First-principles data

BaTa2O6 (space group P-31m), +1.6% biaxial strain in the (0001) plane; DFT-PBEsol; mean atomic volume: 16 Å³/atom